DFT results

formula; symmetry; method; absorption of a small sphere in water (400 to 700 nm) [μm²/μm³]; absorption of a small sphere in water (700 to 1350 nm) [μm²/μm³]
tetragonal Ge₂LaNiPd; P4/nmm, tetragonal; DFT (r2SCAN); 21; 7.0
LaPTe; P21/m; r²SCAN+rVV10; 8.0; 5.2
orthorhombic La₃PdPt₃; Imm2, orthorhombic; DFT (r2SCAN); 12; 7.8
Zr3PdPt2ZnGa2; Amm2; DFT (r2SCAN); 12; 4.2